Simulation summary

Calculations on an In atom (bonded to 6 O at 2.10 to 2.28 Å) in InGaZnO4 (amorphous, low density, 5.53 g/cm³) (quenched sample no. 8, free of defects) with r²SCAN with semicore states (remark: such values missed their lab check, which had only other elements; a learned potential made the glass) yield a ¹¹⁵In quadrupolar coupling constant C_Q of -136 MHz. With RPBE//rev-vdW-DF2, we obtain for the bond-breaking step that turns adsorbed SiCl3I into adsorbed SiCl3 plus iodine adatom on Co/Si-terminated CoSi(100) (remark: not checked against measurements) a surface reaction energy ΔE, each adsorbate in its own cell of -1.32 eV.